Computed values

Crystal & System & Method & Remark & Segregation energy from the same sort of site in bulk CuAl2 (negative if bound) (most stable site) [eV] \\
\hline
Si substituting for Al at the (211) twin boundary in θ-CuAl2 & 1.36 solutes per nm² of boundary & GGA-PBEsol & not checked against measurements; may include another fault beside the boundary & -0.08 \\